Computed values

r2SCAN+U run on Sr3Fe2WO9 (C2/m) finished: heat of formation = -2.61 eV atom⁻¹
r²SCAN run on Rb2MnFeH6 (P-3m1) finished: heat of formation = -0.21 eV atom⁻¹
r²SCAN run on BeCa2N2 (I4/mmm) finished: heat of formation = -1.15 eV atom⁻¹
r2SCAN+U+rVV10 run on MnCu2Tl3Br9 (P-3m1) finished: heat of formation = -0.77 eV atom⁻¹
r²SCAN run on Ag2Sr8Si (Cm) finished: heat of formation = -0.13 eV atom⁻¹
r²SCAN run on TaRu6Al5 (Cmmm) finished: heat of formation = -0.76 eV atom⁻¹
r²SCAN run on NiCa2Ge2 (C2/m) finished: heat of formation = -0.64 eV atom⁻¹
r²SCAN run on Zn6Au6Ca (P6/mmm) finished: heat of formation = -0.36 eV atom⁻¹
r2SCAN+U run on NpInRb2Cl6 (P2_1/c) finished: heat of formation = -2.06 eV atom⁻¹
r2SCAN+U+rVV10 run on FrMoCl6 (C2/c) finished: heat of formation = -1.30 eV atom⁻¹
r2SCAN+U run on SnFe2Cl6 (C2/m) finished: heat of formation = -1.16 eV atom⁻¹
r²SCAN run on NpGdBa2O6 (Fm-3m) finished: heat of formation = -3.39 eV atom⁻¹